First-principles data

Within rev-vdW-DF2, the reaction Ni(tmeda)Cl2* → Ni(tmeda)Cl* + Cl* on Al/Ni-terminated NiAl(110) precovered with 3.0 CH3CH(CH2)CH3 per nm² (1.64 nm² cell, tmeda: tetramethylethylenediamine) (remark: the barrier may be far too high, as the path may not begin at the reactant's lowest pose) is found to have a TS Ni···Cl distance (bond cleavage) of 2.64 angstrom, an abs(ν_imag) at the TS, rigid slab of 29 cm^-1, a total net Bader charge of the adsorbed species in the TS geometry of -0.78 e and a zero-point energy correction to the forward activation energy of -0.01 eV.

Within harmonic transition-state theory on optB88-vdW//rev-vdW-DF2, CO* → C* + O* on Ir(100) (remark: the same calculation in rev-vdW-DF2 missed its lab check on barriers) is found to have a log₁₀ of the forward rate constant kf (s⁻¹) at 200 °C of -10.7, a log₁₀ of the forward rate constant kf (s⁻¹) at 300 °C of -6.8, a log₁₀ of the forward rate constant kf (s⁻¹) at 400 °C of -4.0, a 300 °C reverse rate constant per site at unit coverages, log10(k/s⁻¹) of 0.9 and a log10 of the reactive uptake coefficient per gas-surface collision at T = 300 °C of -3.6.

A P-on-Ga antisite (P_Ga) in cubic GaP (total magnetization (μB): 0 for q = 0, 1 for q = -1) was studied in r2SCAN meta-GGA, where its configuration coordinate displacement ΔQ for the 0/-1 transition equals 2.09 amu^½ Å and its maximum atomic displacement between charge states 0 and -1 equals 0.22 angstrom.

γ-InSe (R3m) with P on 6.25% of the Se sites (1.1×10²¹ cm⁻³) (bulk layered crystal, periodic array of neutral dopants, site beside 3 In (in its layer's lower half, along z), at the undoped r2SCAN+rVV10 lattice, site symmetry 3m, no spin-orbit coupling) was studied in TASK on r2SCAN+rVV10 geometries (remark: the same calculation in HSE06 missed its lab check; another form is close in energy, and other methods may prefer it), where its optical band gap widening equals 0.593 eV.

Within r2SCAN meta-GGA, an O atom (bonded to 1 In and 2 Ga; 2.78 Å from the defect) at interstitial H (charge -1; as H on metal; nearest metals Ga at 1.5 Å, In at 2.3 Å, Ga at 3.4 Å, Ga at 3.7 Å and Zn at 3.8 Å) in non-crystalline In–Ga–Zn oxide with [In]:[Ga]:[Zn] = 3:2:1 (remark: not checked against measurements; a learned potential made the glass; usually not the lowest form at this charge; includes a lasting rearrangement of the glass; without the cell's charged background, about 0.2 eV higher per unit of positive charge; with the core hole its sign may differ) is found to have a ΔEB(O 1s, initial state) with respect to the pristine-film O average of 0.14 eV and a defect-induced initial-state shift in the O 1s binding energy of the same atom of -0.12 eV.

Within r2SCAN+rVV10, the etch step (*Si)GeH3 + *Ge-H → *Si + *Ge + GeH4(g) (GeH4 leaving, with a neighbour's H; once the site has reacted with 2 H2) on (100) surface of Si0.5Ge0.5 in the 2×1 reconstruction with one H at each end of every dimer (at the germanium atom originally bound to hydrogen at 1.53, 1.53 and 1.54 Å and to silicon at 2.40 Å, with the 2.40 Å bond being cleaved, 1.22 nm² slab model) (remark: this method missed its lab check on barriers; one random arrangement of the alloy) is found to have a kinetic barrier of 1.73 eV.

Within HSE06 hybrid DFT, H_i near the Al2O3/GaAs(001) interface with As termination (8.8 Å into the GaAs from interface 1, the upper As-terminated (001) face of GaAs against Al2O3, bonded to 1 As + 1 Ga at charge +1, bonded to 1 Ga at charge -1) (remark: one site in one model; this method missed its lab check; includes rebonding) is found to have a configuration coordinate displacement ΔQ for the +1/-1 transition of 10.1 amu^½ Å.

o-Hf0.5Zr0.5O2 (Pca2₁, polar) with 1.56% of O sites vacant and uncompensated (0% biaxially strained (111) film, disorder represented by a single Hf16Zr16O63 SQS, concerted polarization flip along the tetragonal pathway) was studied in DFT-LDA (remark: the same calculation in r2SCAN+rVV10 missed its lab check; real films switch at far lower fields), where its ideal coercive field from the steepest point of the switching energy profile, forward equals 14.7 MV/cm and its intrinsic Ec from the steepest slope of the path (backward) equals 14.6 MV/cm.

Within r2SCAN+rVV10 with HSE06 band edges, interstitial W in Ge4Se3S [P-1] (an ordered alloy) (remark: a lower state may be missing; a charge may not be stable; unreliable, as a larger cell changes the relaxation energy greatly) is found to have a reorganisation energy λ for electron capture by a centre of charge +1 of 0.20 eV and a mean energy of the phonons coupled to electron capture by a center of charge +1 of 28 meV.

A C–Hf defect pair (C_Si–Hf_Si) in beta-Si3N4 [P6_3/m, No. 176] (total magnetization (μB): 1 for q = -1, 0 for q = -2) was studied in r2SCAN meta-GGA (remark: it has rearranged away from the named sites; one vibration describes it poorly; from an extrapolated curve; such values missed their lab check), where its HR factor, q = -1, starting at the q = -2 geometry equals 38.

Within r2SCAN ΔSCF on r2SCAN+rVV10 geometries, a Cl atom (in Cl3Si; bonded to Si; one of 2 alike) of the adsorbed product of the step Si2Cl6 → SiCl3* + SiCl3* (SiCl3 = trichlorosilyl) on pristine TiN (100) facet (adsorbed at a surface density of 0.86 × 10¹⁴ per cm²) (remark: its lab check passed, but had no case like this; the product may have lower forms; a charge-transfer final state, so the main line may lie higher) is found to have a Cl 2p3/2 BE (vs. EF, one-point calibration to experiment) of 199.92 eV.

Within transition-state theory with Eckart tunneling on PBE0-D3(BJ)//ωB97X-D3(BJ), the gas-phase protolysis Pt(CH3)(cod)Cl + HCl → Pt(cod)Cl2 + CH4 (cod: 1,5-cyclooctadiene) (remark: the same calculation in ωB97M-V missed its lab check on rates) is found to have a base-10 logarithm of the limiting high-pressure rate constant k∞ in cm³ molecule⁻¹ s⁻¹ at 100 °C of -23.9, a base-10 logarithm of the limiting high-pressure rate constant k∞ in cm³ molecule⁻¹ s⁻¹ at 200 °C of -21.8, a base-10 logarithm of the limiting high-pressure rate constant k∞ in cm³ molecule⁻¹ s⁻¹ at 300 °C of -20.4 and a base-10 logarithm of the limiting high-pressure rate constant k∞ in cm³ molecule⁻¹ s⁻¹ at 400 °C of -19.4.

Within r2SCAN+rVV10 on rev-vdW-DF2 geometries, an ordered monolayer of the amine C18H39N (R-NH2 → RNH2*, R = octadecyl) on bare MgO(100) (3.79 molecules per nm², 1 per cell) (remark: not checked against measurements) is found to have a per-molecule reaction energy ΔEr (from the uncoated surface and gaseous reactant, ΔEr < 0 favorable) of -2.21 eV.

Within rev-vdW-DF2, the BH2 adsorbate on the Mo(110) slab with a pre-existing adlayer of 2.3 Cp rings/nm² (slab area 1.75 × 10⁻¹⁴ cm² per cell) is found to have a net Bader charge of the adsorbate of -0.76 e, an adsorption-induced work function change of 0.15 eV and a top harmonic vibrational frequency of the adsorbed species of 2283 cm^-1.

Within r2SCAN meta-GGA, a free-standing [110] nanowire (d = 1.49 nm) of Al2Au [Fm-3m, No. 225] (41 atoms per unit cell, composition Al27Au14, T = 300 K, transport along the wire axis) (remark: not checked against measurements; partly reconstructed from the ideal cut) is found to have a ballistic conductance Gb of 10.6 G₀, an area-specific ballistic conductance G_bal/A of 0.470 ×10¹⁵ S/m², an area-normalized ballistic conductance relative to bulk of 0.660 and a conductivity relative to bulk at the same constant relaxation time of 0.495.

AbC BaC-stacked PtSSe on PtS2, with PtSSe ordered S-Pt-Se from the bottom (anion positions in capital letters, lowest plane first, strained to remove the lattice mismatch) was studied in r2SCAN+rVV10 (remark: not checked against measurements), where its valence band maximum with respect to the top-side vacuum level, at 0.25 of the Γ→K distance equals -5.389 eV, its VBM weight on layer 1 from the bottom equals 39 %, its VBM weight on layer 2 from the bottom equals 61 %, its conduction band edge position Ec relative to the upper vacuum level, at 0.50 of the way from the zone center to M equals -4.267 eV, its fraction of the CBM probability density in layer 1 from the bottom equals 49 % and its fraction of the CBM probability density in layer 2 from the bottom equals 51 %.

the aqueous cleavage of the Si-C bond of SiF3-CF3 (a cluster model of a low-k film, as made or after a plasma) by HF2⁻ (3 further explicit waters, etchant at 1 mol/L, associative path) was studied in ωB97M-V/SMD//B3LYP-D4 (remark: this method missed its lab check), where its maximum Gibbs energy rise from the reactants or any minimum to a later transition state at 25 °C equals 106.5 kJ mol⁻¹ and its decadic logarithm of the Eyring–Polanyi rate per bond in s⁻¹ at 25 °C with etchant at 1 mol dm⁻³ equals -5.9.

Within r2SCAN+rVV10, one P atom on a suspended h-BN monolayer with a six-atom vacancy formed by removing one ring (remark: r2SCAN+rVV10 missed the one such barrier measured; the atom falls into the opening, which then holds it; leaving the opening costs more) is found to have an energy barrier from its landing spot through the sheet to the opposite side of 0.00 eV.

Within RPBE on r2SCAN geometries, niobium in place of an titanium atom in amorphous Ti38B25N37 (site-averaged) (remark: not checked against measurements; a learned potential made the glass) is found to have a substitutional energy with respect to bulk niobium and bulk titanium of 1.03 eV.

boron in place of an zirconium atom in amorphous Ru50Zr50 (site-averaged) was studied in RPBE on r2SCAN geometries (remark: not checked against measurements; a learned potential made the glass; only 1 site gave a value), where its substitutional energy with respect to bulk boron and bulk zirconium equals 1.77 eV.

Within r2SCAN with HSE06 band edges, a Zr-for-Ti substitution (Zr_Ti) in rhombohedral TiBaO3 [R3m, No. 160] (dopant-favourable growth limit, (Δμ_Zr, Δμ_Ti) = (-1.22, -0.29) eV with respect to the elements) (remark: not checked against measurements) is found to have a defect formation energy at the valence band maximum (q = 0) of 0.10 eV and a formation energy with the Fermi level at midgap of 0.10 eV.

An ordered monolayer of the amine C18H39N (R-NH2 → RNH2*, R = octadecyl) on rutile TiO2, clean (110) surface (Γ = 5.23 molecules nm⁻², 2/cell) was studied in rev-vdW-DF2 (remark: this kind of calculation missed its lab check; sensitive to the slab's thickness; such changes were mostly too negative; not every molecule is bonded to the surface), where its vacuum level shift ΔE_vac on coating, excluding band bending equals -1.66 eV.

Within r2SCAN+rVV10, 3-atom Ti cluster on the Pt(111) surface (lowest-energy geometry found, no chemical reaction with the support) (remark: this method missed its lab check; includes a reaction with the surface; rests on an intact structure that is metastable against reacting with the surface; the program warned about an electronic state) is found to have an E_detach (one atom to an isolated adatom) of -2.77 eV.

Within PBEsol on HSE06 geometries, a Hf–Hf defect pair (Hf_Al–Hf_Al) in α-Al2O3 (charge +1, spin 1/2, about D3 symmetry) is found to have a spin population summed over all Al atoms of 0.03 electrons, a spin population summed over all Hf atoms of 0.65 electrons and a spin population summed over all O atoms of 0.33 electrons.